When inward transport of nitrogen atoms at the (10-11)-oriented ruthenium surface (1.5 N/nm², most stable site at depth ≤ 2.15 Å → most stable site at 2.15–4.3 Å depth) is calculated with RPBE + harmonic transition-state theory on rescaled rev-vdW-DF2 geometries and vibrations (remark: the same calculation in rev-vdW-DF2 missed its lab check), the log10 k (k in s⁻¹) at 200 °C is -5.7, the log10 k (k in s⁻¹) at 300 °C is -2.4 and the log10 k (k in s⁻¹) at 400 °C is -0.1. When the reaction Si-Si + HBr → Si-Br + H-Si of one molecule with one Si-Si bond in hydrogenated amorphous silicon-carbon alloy (a-SiC:H) with 42 at.% H (model composition Si40C44H60) (at one 2.39 Å bond picked for a low transition state, for a low product and as typical, with the attacked Si bonded to 2 C and 2 Si, and the leaving Si to 1 H, 2 C and 1 Si at angles of 98°, 116° and 116° to the bond) is calculated with transition-state theory on r²SCAN+rVV10 (remark: not checked against measurements; the glass is a bond-switching model; may be several orders of magnitude too high; no tunnelling or back reaction), the log10 of the rate constant in s⁻¹ from the pre-reaction complex at 25 °C is -0.4 and the log10 of the rate in s⁻¹, normalized per bond, at the equilibrium gas loading for 1 bar and 25 °C is -15.6.